Computed values

crystal, symmetry, system, method, d(B–Be) for the 6th nearest Be atom [Å], bond-stretching force constant k between B and its 6th closest Be atom [eV/Å²]
wurtzite BeO, P63mc, "B on O's site, charge -3", HSE06, 1.97, 1.3